reactant complex of the gas-phase oxidative addition Rh(C2H4)(acac) + SiH2Cl2 → Rh(SiH2Cl)(C2H4)(acac)Cl, singlet; acac: acetylacetonate by r2SCAN-D4//ωB97X-D3(BJ) (remark: not checked against measurements) → H − H(separated reactants) at 298 K -200.1 kJ mol⁻¹